Simulation summary

Within r2SCAN+rVV10, a surface Hf atom (bonded to 5 O and H; 0.8 Å below the adsorbate-free surface's top heavy atom; one of 2 alike) beside reacted trisilylamine (split into H8NSi3 (on Hf and O) and H (on Hf)) on bare monoclinic HfO2(001) (coverage 0.95 per nm²) (remark: the surface is metastable, as it has a lower form; other products may be lower) is found to have a minimum bond distance r_min(Hf–O) of 1.95 angstrom, a largest bonded Hf–O distance of 2.46 angstrom and a d_Hf-H of 2.06 angstrom. A Ga atom (bonded to 4 O at 1.83 to 1.91 Å) (the lower in coupling of 2 such) in non-crystalline Ga₂O₃ (quenched structure 6, no defects) was studied in r2SCAN with semicore states (remark: such values missed their lab check; a learned potential made the glass), where its ⁷¹Ga quadrupolar coupling constant C_Q equals 26.2 MHz. polar orthorhombic (Pca21) Hf0.5Zr0.5O2 with Zn on 6.25% of the cation sites and W on 6.25% of the cation sites (stress-free, one quasi-random Hf14Zr14Zn2W2O64 cell, uniform polarization reversal with the polar and spacer layers swapping roles) was studied in r2SCAN+rVV10, where its mean displacement of the anion sublattice relative to the cation sublattice equals 0.554 angstrom and its effective charge per anion over the polarisation reversal path equals -1.99 e. Within r2SCAN+rVV10 on rescaled r2SCAN geometries, interstitial Br in TiSi2 in Cmcm (Br takes a site of Si and pushes that atom out, under 1 bar each of HBr and H2, if no compound forms) (remark: not checked against measurements; the lowest interstitial has a host atom off its site, which may take a high barrier to reach) is found to have a log10 of the equilibrium concentration of dissolved Br in atoms per host atom at 100 °C of -110.4, a log10 of the equilibrium concentration of dissolved Br in atoms per host atom at 400 °C of -63.5 and a log10 of the equilibrium concentration of dissolved Br in atoms per host atom at 800 °C of -41.6. gaseous SeMe(vinyl) (name: methyl(vinyl)selenium) was studied in binary-encounter-Bethe (BEB) theory on G0W0 levels//ωB97X-D3(BJ) (remark: not checked against measurements), where its σ_ion (total, electron impact, 10 eV) equals 0.494 Å², its σ_ion (total, electron impact, 12 eV) equals 1.19 Å², its σ_ion (total, electron impact, 15 eV) equals 2.78 Å², its σ_ion (total, electron impact, 20 eV) equals 5.74 Å², its σ_ion (total, electron impact, 30 eV) equals 9.78 Å² and its σ_ion (total, electron impact, 50 eV) equals 12.7 Å². The band of the antisymmetric deformation of CH3 bonded to N (the higher in wavenumber of 2 such; 2 modes per cell) at the reacting site before the step NMe2* + H* → HNMe2 (earlier: HNMe2 dissociates at a bond to H) on bare Ir(111) (1.0 nm² cell) was studied in DFT (PBEsol) (remark: such values missed their lab check in r2SCAN+rVV10), where its harmonic band position averaged over modes with intensities as weights equals 1396 cm^-1. A Zn atom (with a share of the trapped electrons; neighbours O at 1.94 and 1.94 Å; nearest metal Ga at 2.47 Å; 1.29 Å from the defect) at an O vacancy (charge 0; the missing O was bonded to 1 Ga and 2 Zn; nearest metals Zn at 1.3 Å, Ga at 1.6 Å, Zn at 2.2 Å, Zn at 3.4 Å and Ga at 3.4 Å) in amorphous Ga-Zn oxide (Ga:Zn = 1:2) was studied in HSE06 on r2SCAN geometries (remark: such values missed their lab check; a learned potential made the glass), where its C_Q(⁶⁷Zn) equals 43.1 MHz and its quadrupole asymmetry parameter η equals 0.39. the reaction (CH3)2NNH2* → N(CH3)2* + NH2* on Ru(0001) precovered with 1.9 (MeCp) per nm² (1.59 nm² cell) was studied in rev-vdW-DF2 (remark: this method missed its lab check on clean surfaces' barriers; the clean surface's cell may differ in width), where its transition-state energy relative to that on the clean surface, both referenced to the gas phase equals 0.51 eV. The band of the Ge-H stretch of GeH3 bonded to Ge (mixed with the Si-H stretch of SiH bonded to three Si; 2 modes per cell) at the reacting site after the step Ge2H6(g) → GeH3* + GeH3* (at two bonded surface atoms (bare Ge and bare Ge)) on Si(110) covered with hydrogen except at the reacting site (1.3 nm² supercell) was studied in rev-vdW-DF2 (remark: the product may have lower forms), where its average interatomic distance in the bonds that stretch equals 1.536 angstrom. Within LAK on r2SCAN geometries, a Zn atom (bonded to 4 O; 2.81 Å from the defect) at an O vacancy (charge 0; the missing O was bonded to 2 Ga and 1 Zn; nearest metals Ga at 1.7 Å, Ga at 1.7 Å, Zn at 2.8 Å, Ga at 3.2 Å and Ga at 3.3 Å) in a-In–Ga–Zn–O with cation ratio In:Ga:Zn = 1:3:2 (remark: such values missed their lab check; a learned potential made the glass) is found to have a C_Q(⁶⁷Zn) of 36.1 MHz. Randomly placed Y atoms on Al sites in Al3Y in P63/mmc (6.2 per 100 lattice sites, or 8% of the Al sites) was studied in DFT (PBEsol), where its minimum interatomic distance r_min for Y-Y pairs equals 2.88 angstrom, its minimum interatomic distance r_min for Y-Al pairs equals 2.87 angstrom and its minimum interatomic distance r_min for Al-Al pairs equals 2.67 angstrom. a polar o-phase (Pca21) Hf₀.₅Zr₀.₅O₂ (100) film with 6 layers of metal ions and vacuum on both sides (polarization along c, layer-ordered Hf/Zr, 1×2 surface cell, clean faces, 1 Zn on Hf sites and 1 O vacancy per 51 Å², dopants in the second cation layer on the side whose vacuum level was lower in the undoped film) was studied in r2SCAN+rVV10 (remark: not checked against measurements), where its mean change on doping in the bond vectors of cation layer 1, counted from the face with the higher vacuum level before doping equals 0.05 angstrom, its mean change on doping in the bond vectors of cation layer 2, counted from the face with the higher vacuum level before doping equals 0.09 angstrom, its mean change on doping in the bond vectors of cation layer 3, counted from the face with the higher vacuum level before doping equals 0.18 angstrom, its mean change on doping in the bond vectors of cation layer 4, counted from the face with the higher vacuum level before doping equals 0.43 angstrom, its mean change on doping in the bond vectors of cation layer 5, counted from the face with the higher vacuum level before doping equals 0.67 angstrom and its mean change on doping in the bond vectors of cation layer 6, counted from the face with the higher vacuum level before doping equals 0.68 angstrom. gaseous ZrCl3(hfac)⁺ (doublet, cation of: trichloro(hexafluoroacetylacetonato)zirconium) was studied in ωB97X-D3(BJ), where its energy of zero-point vibrations equals 1.955 eV. A Ga atom (with a share of the trapped electrons; neighbours O at 1.87, 1.89 and 2.10 Å; nearest metal Ga at 2.55 Å; 1.47 Å from the defect) at an O vacancy (charge 0; the missing O was bonded to 2 Ga and 1 Zn; nearest metals Ga at 1.5 Å, Ga at 1.7 Å, Ga at 3.5 Å, Ga at 3.6 Å and Zn at 3.6 Å) in amorphous gallium zinc oxide with an atomic Ga:Zn ratio of 1:1 was studied in r2SCAN ΔSCF (remark: not checked against measurements; a learned potential made the glass; includes a lasting rearrangement of the glass), where its Ga 2p binding energy relative to the average for gallium in the defect-free film equals 0.13 eV. A Ga atom (bonded to 4 O; 3.10 Å from the defect) at interstitial H (charge -1; as H on metal; nearest metals Zn at 1.5 Å, Zn at 2.0 Å, Zn at 2.7 Å, Zn at 2.8 Å and Zn at 3.0 Å) in amorphous gallium zinc oxide with an atomic Ga:Zn ratio of 1:5 was studied in r2SCAN meta-GGA (remark: such values missed their lab check; a learned potential made the glass; usually not the lowest form at this charge), where its ⁷¹Ga quadrupolar coupling constant C_Q equals 6.7 MHz and its quadrupole asymmetry parameter η equals 0.61. Within PBEsol ΔSCF on r2SCAN geometries, C on N's site next to Ga on Al's site in wurtzite AlN in P63mc (charge -1, atom: C with 3 Al at 1.89 Å and 1 Ga at 1.92 Å, part of the defect) (remark: such values missed their lab check) is found to have a C 1s XPS chemical shift vs. C on the N site (q = -1) of 0.29 eV. Within DD-PBE0 on HSE06 geometries, interstitial Ir in beta-Si3N4 in P63/m (charge +2, spin 1/2, about Ci symmetry, nucleus: N with 3 Si at 1.78 to 1.80 Å and 1 Ir at 2.26 Å, 2.26 Å from the atom with the most spin, mean of 2 alike) is found to have a ¹⁴N isotropic hyperfine coupling constant of 1.71 MHz, a nitrogen-14 anisotropic hyperfine parameter (A∥ − a)/2 of 0.32 MHz, a ¹⁴N nuclear quadrupole coupling constant of 0.81 MHz and a Voronoi spin population of the atom of 0.001 electrons. The band of the umbrella of CH3 bonded to N (mixed with the antisymmetric deformation of CH3 bonded to N; 2 modes per cell) at the reacting site after the step SiMe3(NMe2) → SiMe3* + NMe2* on bare α-quartz SiO₂(0001) reconstructed with surface Si-O-Si bridges (1.4 nm² supercell) was studied in r2SCAN+rVV10 (remark: such values missed their lab check in r2SCAN+rVV10; the product may have lower forms), where its harmonic band position averaged over modes with intensities as weights equals 1459 cm^-1 and its harmonic wavenumber after deuteration (H → D) equals 1121 cm^-1. Within HSE06 hybrid DFT, the Fe_Mg defect in MgO (0 charge state, total spin 2, close to C2h) is found to have a N↑ − N↓ summed over all Fe atoms of 3.68 electrons, a N↑ − N↓ summed over all Mg atoms of 0.01 electrons and a N↑ − N↓ summed over all O atoms of 0.31 electrons. Within ωB97X-D3(BJ), the gas-phase insertion RhCl3 + GeH2 → Rh(GeH2Cl)Cl2 (remark: a ground state's spin is unsure) is found to have a S(TS) − ΣS(isolated starting reactants) at 298 K and 1 bar for step 2 of 2 on the singlet path of -166.0 J/(mol K) and a ZPE correction to the TS enthalpy relative to the isolated reactants (singlet surface, step 2 of 2) of 15.0 kJ mol⁻¹. C2/m β-Ga₂O₃ with 4.17% Mn-for-Ga substitution (1.6×10²¹ dopants per cm³) (ordered array of neutral impurities, 6 nearest-neighbor O, pure host's r2SCAN lattice, local symmetry Cs, spin-orbit coupling neglected) was studied in r2SCAN meta-GGA (remark: not checked against measurements; another form is close in energy, and other methods may prefer it; one dopant per cell can't show mixed charge states), where its number of free charge carriers in the host bands per impurity atom equals 0.00. The (As_N + Fe_Ga) complex in GaN (charge 0, spin 5/2, about C3v symmetry, nucleus: As with 3 Ga at 2.27 Å and 1 Fe at 2.30 Å, part of the defect, 2.3 Å from the atom with the most spin) was studied in r2SCAN on HSE06 geometries, where its ⁷⁵As nuclear quadrupole coupling constant equals 6.09 MHz and its Voronoi spin population of the atom equals 0.189 electrons. Within HSE06 on r2SCAN geometries, an O atom (bonded to 1 In and 2 Zn; 3.00 Å from the defect) at an O vacancy (charge 0; the missing O was bonded to 2 In, 1 Ga and 1 Zn; nearest metals In at 1.7 Å, Zn at 1.9 Å, Ga at 2.1 Å, In at 2.7 Å and Zn at 3.7 Å) in amorphous In-Ga-Zn oxide (In:Ga:Zn = 2:1:3) (remark: such values missed their lab check; a learned potential made the glass) is found to have a NQCC C_Q for ¹⁷O of 4.57 MHz. Within ωB97M-V/SMD//B3LYP-D4, aq. H₂O₂ oxidation of Si(OH)₃-Ge(GeH₃)₃ (Si-Ge bond, SiGe cluster model) (explicit solvation by 3 extra waters, 1 molar etchant, oxidation in more than one elementary step) (remark: this method missed its lab check; the change with temperature is unreliable; ωB97M-V's barriers for Ge and SiGe are far above those from measured etch rates) is found to have an effective activation Gibbs energy at 80 °C (maximum rise above the lowest preceding minimum, reactants included) of 100.2 kJ mol⁻¹ and a log₁₀(k_TST/s⁻¹) per bond (80 °C, [etchant] = 1 M) of -2.0.